DFT results

At the PBE+D3(BJ) level, a sheet of CaCdI4 (P2/m) (2 layers) shows an IP of 6.48 eV.
According to PBE+D3(BJ), a 2D slab of ScTe₁₀V (Amm2, orthorhombic) (2 ML) has an energy of cleavage of 0.39 J/m^2.